First-principles data

Calculations on AgHg2BS4 (Pmn21) with r²SCAN yield a volume of 20.8 Å^3/atom.

Calculations on the (100) facet of Fe2O3 (ferric oxide) (C2/m, #12) with r2SCAN+U+rVV10 yield a surface energy per unit area of 0.80 J/m². Experiment gives Fe2O3 (R-3c) a mean surface energy of 1.35 J/m² (300 K).